Simulation summary

When VSnSe4 (C2/m) is calculated with DFT-r2SCAN, the density of states within about 0.2 eV of the Fermi energy is 0.547 states/eV per atom, the spin polarization near the Fermi level is 49.95 % and the largest on-site spin moment is 1.442 μB.

We ran DFT-PBE on the (100) surface of RhNiAs (P4/nmm) (8.9 Å film) and found that its density of states within about 0.2 eV of the Fermi energy is 0.543 states/eV per atom.

When the (100) face of tetragonal LaAu$_{2}$Si$_{2}$ (I4/mmm) (4.4 Å film) is calculated with PW91 (remark: doubtful), the density of states within about 0.2 eV of the Fermi energy is 0.400 states/eV per atom.

When the (111) surface of PdCd3 (Pm-3m) (9.6 Å film) is calculated with DFT-PBE (remark: doubtful), the density of states within about 0.2 eV of the Fermi energy is 0.507 states/eV per atom.

We ran r2SCAN+D3(BJ) on a two-dimensional (2D) nanosheet of monoclinic MoSeTe (P2$_{1}$/m) (5 layers) and found that its density of states within about 0.2 eV of the Fermi energy is 0.307 states/eV per atom.

When the (001) face of tetragonal niobium digermanide (NbGe$_{2}$) (I4/mmm) (4.2 Å film) is calculated with DFT-PBEsol, the density of states within about 0.2 eV of the Fermi energy is 0.708 states/eV per atom.

When trigonal BaCd$_{2}$Sb$_{2}$ (P$\bar{3}$m1) is calculated with DFT-PBE (remark: doubtful), the density of states within about 0.2 eV of the Fermi energy is 0.043 states/eV per atom.

When a two-dimensional (2D) nanosheet of hexagonal niobium(IV) selenide (NbSe$_{2}$) (P6$_{3}$/mmc) (3 layers) is calculated with PBE+D3(BJ), the density of states within about 0.2 eV of the Fermi energy is 0.864 states/eV per atom.